{"formula": "Ga7AlAs8", "sg": "F-43m", "case": "In on Al's site, an ordered alloy", "xc": "DFT-r2SCAN", "net atomic charge of In from Bader analysis, defect charge state 0 [e]": 0.83}
{"formula": "rutile TiO2 with 1 S for O in 16 formula units", "case": "stress-free, space group Fmm2, the ideal rutile cell's axes a ≤ b", "xc": "DFT (LDA)", "remark": "not checked against measurements; the rutile cell can't hold a distortion that may lower it; the cell is polar, so this may be a frozen ferroelectric's response; undoped rutile TiO2 comes out much too soft; includes local shifts around the defects", "P_ionic from formal oxidation states [μC/cm²]": 2.7}
{"formula": "amorphous In-Ga-Zn oxide (In:Ga:Zn = 3:1:1)", "case": "O atom (bonded to 1 In, 1 Ga and 2 Zn at 1.85 to 2.24 Å), defect-free, quenched sample 5", "xc": "r2SCAN with semicore states", "remark": "such values missed their lab check; a learned potential made the glass", "¹⁷O QCC (C_Q) [MHz]": -2.57}
{"formula": "glassy In2O3", "case": "O atom (bonded to 4 In; 3.69 Å from the defect) at interstitial H (charge +1; as a hydroxyl; nearest metals In at 2.6 Å, In at 2.7 Å, In at 2.8 Å, In at 2.9 Å and In at 2.9 Å)", "xc": "DFT-r2SCAN", "remark": "not checked against measurements; a learned potential made the glass; without the cell's charged background, about 0.2 eV higher per unit of positive charge; with the core hole its sign may differ", "O 1s binding energy shift in the initial-state approximation, relative to the O mean in the pristine film [eV]": 0.36, "O 1s binding energy shift in the initial-state approximation, relative to the same atom without the defect [eV]": 0.11}
{"formula": "SiO2 on Si0.75Ge0.25(110) strained to Si", "case": "Si dangling bond (backed by three Si, a centre of the Pb family) with added Cl near the interface, 1.0 Å into the Si0.75Ge0.25 from interface 1", "xc": "HISS", "remark": "one site in one model; the site was built around H, so may be tight; a lower structure may be missing; not checked against measurements", "energy change upon passivation, with atoms supplied by or released as Cl2 molecules and the Fermi energy at the center of the Si0.75Ge0.25 bandgap (negative when exothermic) [eV]": -2.57, "HCl-based passivation reaction energy with 1/2 H2 by-product (negative if exothermic), Fermi energy at mid-gap of Si0.75Ge0.25 [eV]": -1.56}
{"formula": "bare TiN(100)", "case": "surface Ti atom (bonded to 5 N, and to Si of the adsorbate; 0.1 Å below the adsorbate-free surface's top heavy atom) beside intact adsorbed SiCl2, coverage 0.86 per nm²", "xc": "RPBE ΔSCF on r2SCAN+rVV10 geometries", "remark": "its lab check passed, but had no case like this", "Ti 2p3/2 chemical shift referenced to the substrate's own Ti 2p3/2 line [eV]": -0.14}
{"formula": "reaction Ta((CH3)3CN)(N(CH3)2)2(NH2)* → Ta((CH3)3CN)(HN(CH3)2)(N(CH3)2)(NH)* on N-terminated ε-TaN(10-11)", "xc": "rev-vdW-DF2", "remark": "the barrier may be far too high, as the path may not begin at the reactant's lowest pose", "zero-point vibrational energy correction to the forward reaction barrier [eV]": -0.20}
{"formula": "Sn in place of one Si atom 0.3 Å below the Si-terminated C49-TiSi2(021) surface", "case": "axes a < c < b", "xc": "rev-vdW-DF2", "remark": "the real surface would probably be partly covered by its own adatoms", "perpendicular height of tin measured from the outermost atoms of the clean surface [Å]": 0.24, "off-site relaxation distance of tin [Å]": 0.51, "minimum Sn–Si interatomic distance [Å]": 2.83, "minimum Sn–Ti interatomic distance [Å]": 2.96, "Sn Bader charge [e]": -0.04, "greatest distance moved by a host atom [Å]": 0.07}
{"formula": "InAl3As4", "sg": "P-43m", "case": "interstitial N, an ordered alloy", "xc": "DD-RSH-CAM", "remark": "a lower state may be missing; this method missed its lab check", "(+/0) donor level above the valence band [eV]": 0.37, "donor ionization energy (+/0) [eV]": 1.88, "acceptor ionization energy (0/-) [eV]": 1.06, "(0/-) acceptor level below the conduction band [eV]": 1.19, "(-/3-) transition level above the valence band [eV]": 1.84, "(-/3-) transition level below the conduction band [eV]": 0.42}
{"formula": "Ga-Zn-O in the amorphous phase (Ga:Zn at. ratio 1:5)", "case": "O atom (bonded to 2 Ga and 2 Zn; 2.88 Å from the defect) at an O vacancy (charge 0; the missing O was bonded to 1 Ga and 2 Zn; nearest metals Zn at 1.6 Å, Zn at 1.6 Å, Ga at 1.6 Å, Zn at 3.2 Å and Zn at 3.4 Å)", "xc": "HSE06 on r2SCAN geometries", "remark": "such values missed their lab check; a learned potential made the glass; the sign means little, as η is near 1", "¹⁷O QCC (C_Q) [MHz]": 4.03}
{"formula": "Sn", "sg": "I4_1/amd", "case": "white-tin-type structure, in tension along [001], other stresses relaxed", "xc": "DFT-PBEsol", "remark": "past the first instability in r2SCAN", "σ_true (tension, ε = 17.5%) [GPa]": 5.04, "σ_true (tension, ε = 20%) [GPa]": 4.88}
{"formula": "hexagonal La2O3(0001), initially bare, with 0.8 O per nm² each replaced by 2 Br", "case": "1.20 nm² cell", "xc": "r2SCAN+rVV10", "no. of broken back bonds (whole cell)": 0}
{"formula": "bare Al(111)", "case": "O atom (bonded to C, and to Al of the surface) of intact adsorbed HCOOH, coverage 0.91 per nm²", "xc": "r2SCAN ΔSCF on r2SCAN+rVV10 geometries", "remark": "its lab check passed, but had no case like this", "O 1s core-level binding energy relative to EF (calibrated against one experimental peak) [eV]": 531.09}
{"formula": "amorphous In-Ga-Zn oxide (In:Ga:Zn = 4:1:1)", "case": "O atom (bonded to 2 Ga and 1 Zn; 3.83 Å from the defect) at interstitial H (charge -1; as a hydroxyl; nearest metals Zn at 2.3 Å, In at 2.6 Å, In at 2.6 Å, Zn at 2.9 Å and In at 3.0 Å)", "xc": "HSE06 on r2SCAN geometries", "remark": "such values missed their lab check; a learned potential made the glass; it may ionize in a larger cell; metals trap two of the electrons, and in HSE06 such forms are almost never as stable as charge +1", "¹⁷O QCC (C_Q) [MHz]": 6.18}
{"formula": "AlAs", "case": "Cr substituting for Al (CrAl), net spin 2 μB at charge +1 and 3 μB at charge 0", "xc": "DFT-HSE06", "remark": "may be a broken-symmetry spin state; such values missed their lab check", "emission linewidth at 0 K for electron capture by the +1 charge state [eV]": 0.15}
{"formula": "p(2×1)-O/W(110) (0.5 ML, threefold hollow)", "case": "O atom (in CH2O; bonded to H and C; donating an H bond to O) of reacted HCOOH (split into CH2O (on W) and O (on W)), coverage 0.88 per nm²", "xc": "PBEsol ΔSCF on r2SCAN+rVV10 geometries", "remark": "not checked against measurements; other products may be lower", "O 1s BE shift (adsorbate-free surface WF added, ref. O bound to H and C in HCOOH gas) [eV]": -3.41}